When a H_i center in CaHgSn [P63mc, hexagonal] is calculated with DFT (r2SCAN), the change in total magnetic moment of the cell on adding one H atom is 0.00 μ_B. We ran r2SCAN+rVV10 on the Ba3AuO4(010) surface [Pmma, orthorhombic] and found that its surface formation energy is 0.7 J m-2. When the ThCr2Si2-type SrCo2Si2(001) surface (spin-restricted) is calculated with DFT-PBEsol, the surface formation energy is 1.2 J m-2. When RbTi4TaO2N4 [P63/mmc, hexagonal] is calculated with r2SCAN+rVV10, the volume is 11 Å^3/atom. We ran DFT (r2SCAN) on IrIn3 [Cmcm, orthorhombic] and found that its net magnetic moment μ is 0.0 μB/atom. When K5La4HO8 [P-1] is calculated with DFT (r2SCAN), the volume is 19 Å^3/atom. We ran hybrid DFT (HSE06) on Cs2MgCl4 [I4/mmm, tetragonal] and found that its theoretical Eg (direct) is 6.39 eV. When NaMn5Ir4As [P4/nmm, tetragonal] is calculated with DFT (r2SCAN), the volume is 15 Å^3/atom. When the ZrRuIr2(110) surface [P4/mmm, tetragonal] is calculated with DFT (r2SCAN), the surface formation energy is 2.7 J m-2. When the AgIn(SO4)2(001) surface [C2/m, monoclinic] is calculated with DFT (r2SCAN), the surface formation energy is 0.3 J m-2. When Ba3InRu2O9 [P63/mmc] is calculated with DFT (r2SCAN), the net magnetic moment μ is 0.0 μB/atom. When AuWSbO6 [C2, monoclinic] is calculated with r2SCAN+U, the B0 is 56 GPa.